formula; system; method; remark; intensity-weighted average harmonic wavenumber [cm-1]
hydroxylated α-cristobalite SiO2(101) (single silanols, 4.9 OH/nm²); "band of the rock of CH3 bonded to C (mixed with the Si-O stretch of O bonded to Al and Si; the 2nd highest in wavenumber of 5 such; 3 modes per cell) at the reacting site after the step O-SiMe3* + [AlMe2(OiPr)]2 → O-Al2Me3(OiPr)2* + SiMe4 (earlier: SiMe3(NMe2) binds at O-H and loses NMe2 as HNMe2), cell covering 1.6 square nanometres"; DFT-PBEsol; "such values missed their lab check in r2SCAN+rVV10; the product may have lower forms"; 1097